Simulation summary

Cs2NaHoCl6 (Fm-3m, #225); r²SCAN+rVV10; highest mode slope: 13.2 cm-1/GPa; highest mode Gruneisen parameter: 1.10; least Gruneisen parameter of modes from 50 cm-1: 0.3; bulk modulus: 25 GPa
Ag2PbGeS4 (Ama2), electrons; HSE06 with spin–orbit coupling; Seebeck coefficient at 900 K (doping 1e+18 per cm³): -703 μV/K; Seebeck coefficient at 900 K (doping 1e+19 per cm³): -505 μV/K; Seebeck coefficient at 900 K (doping 1e+20 per cm³): -308 μV/K; Seebeck coefficient at 900 K (doping 1e+21 per cm³): -120 μV/K
Y4MnOSe6 (P63mc, #186), at 300 K; r2SCAN; frequency below which heat is carried in 100 nm grains (50%): 70 cm-1; frequency below which heat is carried in 100 nm grains (90%): 173 cm-1
Cu2InAlSe2S2 (P1, #1); r2SCAN (remark: signs depend on the cell's orientation); piezoelectric strain coefficient (d31): 0.3 pC/N; piezoelectric strain coefficient (d32): -0.2 pC/N; piezoelectric strain coefficient (d33): -0.1 pC/N; piezoelectric strain coefficient (d34): 0.1 pC/N; piezoelectric strain coefficient (d35): 0.3 pC/N; piezoelectric strain coefficient (d36): -4.5 pC/N